Computed values

Nb₂VIr₅ in Amm2, No. 38 / revTPSS (remark: doubtful: it includes the strain energy of another functional's geometry) / energy of mixing from V3Ir5 and Nb3Ir5 in the Amm2 structure -22.69 meV/atom